Simulation summary

Compound, Functional, Remark, Result
"Ti/Ir(111) (single adatom, B step, triangular microfacet)", transition-state theory on r2SCAN+rVV10, this method missed its lab check on barriers, rate constant k(25 °C) per path for hops along the step's lower edge 360000 s⁻¹; rate constant k(100 °C) per path for hops along the step's lower edge 8.3e+06 s⁻¹; rate constant k(250 °C) per path for hops along the step's lower edge 2.9e+08 s⁻¹; rate constant k(400 °C) per path for hops along the step's lower edge 2.1e+09 s⁻¹
"Ta/Os(0001) (single adatom, B step, triangular microfacet)", transition-state theory on RPBE with r2SCAN+rVV10's prefactor, the same calculation in r2SCAN+rVV10 missed its lab check on barriers, rate constant k(25 °C) per path for hops along the step's lower edge 0.0064 s⁻¹; rate constant k(100 °C) per path for hops along the step's lower edge 5.2 s⁻¹; rate constant k(250 °C) per path for hops along the step's lower edge 11000 s⁻¹; rate constant k(400 °C) per path for hops along the step's lower edge 740000 s⁻¹
isolated Au adatom at a close-packed step edge of Pt(100), transition-state theory on RPBE with r2SCAN+rVV10's prefactor, the same calculation in r2SCAN+rVV10 missed its lab check on barriers, rate constant k(25 °C) per path for hops along the step's lower edge 6.6e+06 s⁻¹; rate constant k(100 °C) per path for hops along the step's lower edge 8.8e+07 s⁻¹; rate constant k(250 °C) per path for hops along the step's lower edge 1.7e+09 s⁻¹; rate constant k(400 °C) per path for hops along the step's lower edge 8.7e+09 s⁻¹
isolated Fe adatom at a close-packed step edge of Ag(100), transition-state theory on r2SCAN+rVV10, "this method missed its lab check on barriers; the adatom is metastable, as it's lower once it enters or rearranges the surface", rate constant k(25 °C) per path for hops along the step's lower edge 1.5e+06 s⁻¹; rate constant k(100 °C) per path for hops along the step's lower edge 2.8e+07 s⁻¹; rate constant k(250 °C) per path for hops along the step's lower edge 7.9e+08 s⁻¹; rate constant k(400 °C) per path for hops along the step's lower edge 5e+09 s⁻¹
single adatom of Au at a step of type A (square microfacet) on Re(0001), transition-state theory on r2SCAN+rVV10, this method missed its lab check on barriers, rate constant k(25 °C) per path for hops along the step's lower edge 2400 s⁻¹; rate constant k(100 °C) per path for hops along the step's lower edge 160000 s⁻¹; rate constant k(250 °C) per path for hops along the step's lower edge 2e+07 s⁻¹; rate constant k(400 °C) per path for hops along the step's lower edge 2.8e+08 s⁻¹
"Sb/Pd(111) (single adatom, B step, triangular microfacet)", transition-state theory on RPBE with PBEsol's prefactor, the same calculation in r2SCAN+rVV10 missed its lab check on barriers; the slab's magnetism may be an artefact, rate constant k(25 °C) per path for hops along the step's lower edge 4100 s⁻¹; rate constant k(100 °C) per path for hops along the step's lower edge 230000 s⁻¹; rate constant k(250 °C) per path for hops along the step's lower edge 2.2e+07 s⁻¹; rate constant k(400 °C) per path for hops along the step's lower edge 2.8e+08 s⁻¹
"Al/Mg(0001) (single adatom, B step, triangular microfacet)", transition-state theory on PBEsol with r2SCAN+rVV10's prefactor, "the same calculation in r2SCAN+rVV10 missed its lab check on barriers; the adatom is metastable, as it's lower once it enters or rearranges the surface", rate constant k(25 °C) per path for hops along the step's lower edge 2.7e+08 s⁻¹; rate constant k(100 °C) per path for hops along the step's lower edge 1.8e+09 s⁻¹; rate constant k(250 °C) per path for hops along the step's lower edge 1.6e+10 s⁻¹; rate constant k(400 °C) per path for hops along the step's lower edge 5.4e+10 s⁻¹
a single In adatom at an A step (with a square microfacet) of Cu(111), transition-state theory on r2SCAN+rVV10, "this method missed its lab check on barriers; only a scale, as the barrier is under 3 kT", rate constant k(400 °C) per path for hops along the step's lower edge 1.2e+11 s⁻¹
"Nb/Rh(111) (single adatom, B step, triangular microfacet)", transition-state theory on PBEsol, "the same calculation in r2SCAN+rVV10 missed its lab check on barriers; the adatom is metastable, as it's lower once it enters or rearranges the surface", rate constant k(25 °C) per path for hops along the step's lower edge 66000 s⁻¹; rate constant k(100 °C) per path for hops along the step's lower edge 2e+06 s⁻¹; rate constant k(250 °C) per path for hops along the step's lower edge 9.5e+07 s⁻¹; rate constant k(400 °C) per path for hops along the step's lower edge 8.1e+08 s⁻¹
a single Nb adatom at a close-packed step of Ta(110), transition-state theory on PBEsol, the same calculation in r2SCAN+rVV10 missed its lab check on barriers, rate constant k(25 °C) per path for hops along the step's lower edge 24000 s⁻¹; rate constant k(100 °C) per path for hops along the step's lower edge 980000 s⁻¹; rate constant k(250 °C) per path for hops along the step's lower edge 6.7e+07 s⁻¹; rate constant k(400 °C) per path for hops along the step's lower edge 7e+08 s⁻¹